r²SCAN gives Ta2Co2Pd in P4/mbm a shear modulus of 109 GPa, a Young's modulus of 281 GPa, a Poisson ratio of 0.29, a density of 13.8 g/cm³, a hydrostatic bulk modulus of 223 GPa and a universal anisotropy index of 0.03.

r²SCAN predicts that In2RhRu in P4/mmm, #123 has an electrons per atom (filled shells, Ru 4d) of 7.6, a band centre from the Fermi level (filled shells, Ru 4d) of -1.64 eV, an electrons per atom (filled shells, Rh 4d) of 8.5, a band centre from the Fermi level (filled shells, Rh 4d) of -2.17 eV, an electrons per atom (filled shells, In 5s) of 0.9 and a band centre from the Fermi level (filled shells, In 5s) of -6.54 eV.

r²SCAN predicts that Co4InGe6 in I-42m has a bulk modulus of 139 GPa.

r²SCAN gives BaF6KTl in P-31c, #163 a volume of 20.1 Å³/atom.

r²SCAN gives AuPuF6 in P-1 a nearest neighbours (Au–F) of 2.08 Å and a nearest neighbours (Pu–F) of 2.25 Å.

r²SCAN predicts that Zr8Te2S in C2/m has a states at the Fermi level of 0.62 per eV per atom.

r²SCAN gives AlLa2Mg3Pt2 in Cm, #8 an interband ε2 (3 eV) of 10 and an interband ε2 (5 eV) of 6.3.

r²SCAN predicts that Ge2In2Zr5 in Cmce, #64 has a field gradient Vzz (In) of 13.8 ×10²¹ V/m², a field gradient's asymmetry (In) of 0.13, a quadrupole coupling size (In) of 258 MHz, a highest NQR line (In) of 43.0 MHz, a field gradient Vzz (Ge) of 6.24 ×10²¹ V/m² and a field gradient's asymmetry (Ge) of 0.11.